Simulation summary

Compound; Symmetry; System; Theory; Dopant heat of solution ΔH_sol [eV]; Dissolution energy per dopant atom at saturation [eV]; Solute misfit volume ΔV [Å³]; Binding energy E_bind between a dopant atom and a vacancy [eV]
BiHf15N8; Imm2, no. 44; Bi at infinite dilution; DFT (r2SCAN); 4.27; 4.66; 6.4; 1.85